DFT results

a 6-atom Zn cluster on α-cristobalite SiO2(101) with 2.4 OSiMe3 and 2.4 OH per nm², lowest form found, unreacted with the surface by r2SCAN+rVV10 (remark: this method missed its lab check; may include a change of the surface itself; an atom lies within the surface) => excess energy per atom relative to the bulk metal 1.20 eV, per-atom atomization energy of the supported cluster, to free atoms and the bare surface 0.49 eV, energy to split into supported clusters of 4 and 2 atoms 0.66 eV, energy to split into supported clusters of 3 and 3 atoms 0.96 eV
adsorbed Nb cluster of size n = 4 on an isolated MoS2 monolayer with a 1/16 fraction of S vacancies in its top S plane, most stable structure located, not reacted with the substrate by r2SCAN+rVV10 (remark: this method missed its lab check; rests on an intact structure that is metastable against reacting with the surface; the flat form isn't level) => excess energy per atom relative to the bulk metal 1.85 eV, per-atom atomization energy of the supported cluster, to free atoms and the bare surface 4.91 eV
rhenium cluster (n = 4) on a bare GaN(10-10) substrate, most stable structure located, not reacted with the substrate by rev-vdW-DF2 (remark: the same calculation in r2SCAN+rVV10 missed its lab check) => excess energy per atom relative to the bulk metal 2.79 eV, per-atom atomization energy of the supported cluster, to free atoms and the bare surface 5.30 eV
6-atom Co cluster on bare CoSi2(111), ending in a Si-Co-Si trilayer, most stable structure located, not reacted with the substrate by r2SCAN+rVV10 (remark: this method missed its lab check; a larger cell may hold a lower, longer shape; the flat form isn't level; the reference is hcp Co, though this method puts fcc lower) => excess energy per atom relative to the bulk metal 0.09 eV
Rh_6 on β-Si3N4(10-10) (4.5 NH2 nm⁻² and 4.5 NH nm⁻²), most stable structure located, not reacted with the substrate by r2SCAN+rVV10 (remark: this method missed its lab check; may include a change of the surface itself; an atom lies within the surface) => excess energy per atom relative to the bulk metal 2.21 eV, per-atom atomization energy of the supported cluster, to free atoms and the bare surface 3.58 eV, energy to split into supported clusters of 4 and 2 atoms 3.41 eV, energy to split into supported clusters of 3 and 3 atoms 3.83 eV
Nb_6 cluster on monolayer MoTe2, most stable structure located, not reacted with the substrate by rev-vdW-DF2 (remark: the same calculation in r2SCAN+rVV10 missed its lab check) => excess energy per atom relative to the bulk metal 2.32 eV, energy to split into supported clusters of 3 and 3 atoms 4.60 eV
Pd_2 on Si(111) terminated with 1 ML CH3, counted as one CH3 per top Si atom, most stable structure located, not reacted with the substrate by PBEsol (remark: the same calculation in r2SCAN+rVV10 missed its lab check; an atom lies within the surface; the lowest form lies wholly beneath the top layer; a much lower form may have been missed; rests on an intact structure that is metastable against reacting with the surface; a lower structure may have been missed; the heaped form may be barely stable, or a saddle; the flat form isn't level) => excess energy per atom relative to the bulk metal 0.46 eV, per-atom atomization energy of the supported cluster, to free atoms and the bare surface 3.99 eV